First-principles data

formula & symmetry & case & functional & mean density of states in a window of roughly ±0.2 eV centred on EF [states/eV per atom] \\
\hline
Sr & Im-3m & - & PBEsol & 1.127 \\
AuAg3In2 & P-6m2 & lattice parameters set to AuCu3In2 values & revPBE & 0.179 \\